DFT results

When Rh_i in diamond cubic silicon (charge -1, atom: Si with 4 Si at 2.31 to 2.41 Å and 1 Rh at 2.37 Å, 2.4 Å from the defect) is calculated with PBEsol ΔSCF on r²SCAN geometries (remark: such values missed their lab check; one k-point can split like atoms by about 0.3 eV; the frozen core may make Si's shifts 10 to 20% too large), the Si 2p core-level binding energy shift from the defect-free crystal is -0.44 eV.
We ran RPBE//rev-vdW-DF2 on N(ads) on Mo(110) predosed with B to 23.2 atoms per nm² (surface cell area 1.12 nm²) (remark: the same calculation in rev-vdW-DF2 missed its lab check on clean surfaces) and found that its E_form using NH3 gas and H2 gas as references is 0.08 eV and its E_ads − E_ads(clean surface), positive if weaker is 0.67 eV.
When the (10-10) surface of AlN (P63mc) (wurtzite structure, 18.8 Å slab, relaxed in the 1×1 cell, cut between atomic planes 1.79 Å apart, with Al and N outermost on both sides, for the outermost N atom) is calculated with r2SCAN meta-GGA, the out-of-plane displacement Δz from the bulk site (positive outward) is -0.05 Å, the lateral displacement relative to the bulk-terminated position is 0.48 Å, the QTAIM atomic charge is -2.34 e and the shortest nitrogen-aluminum distance is 1.748 Å.
We ran GGA-PBEsol on O_i in fluorite-type cobalt disilicide (in the lowest-lying minimum on its diffusion path) (remark: not checked against measurements) and found that its P_min, lowest principal value of the elastic dipole tensor Pij (P > 0 for expansion) is 8.0 eV, its intermediate eigenvalue of the elastic dipole tensor (positive for lattice expansion) is 11.8 eV and its P1 (elastic dipole principal values ordered P1 ≥ P2 ≥ P3, positive for dilatation of the crystal) is 17.0 eV.